r²SCAN+D3(BJ)-ATM predicts that a (001)-oriented surface of tetragonal VOF (P4$_{1}$2$_{1}$2, tetragonal) (slab thickness = 6.1 Å) has a net magnetic moment μ of 0.67 μB per atom.

HSE06+D3(BJ) predicts that a two-dimensional (2D) nanosheet of hexagonal nickel tin telluride (Ni$_{2}$SnTe$_{2}$) (P6$_{3}$/mmc, hexagonal) (1 layer thick) has a workfunction of 5.23 eV.